DFT results

crystal	symmetry	system	method	result
lead titanate (PbTiO₃)	No. 12	on the lattice of PbHfO3	DFT-HSE06	⟨d_NN⟩ 1.980 Å; average Ti-site bond length (6 nearest neighbors) 2.036 Å
S₇SeSn₃Zr	No. 160	on the lattice of TiSn3S7Se	DFT-r2SCAN	⟨d_NN⟩ 2.580 Å; average Zr-site bond length (6 nearest neighbors) 2.570 Å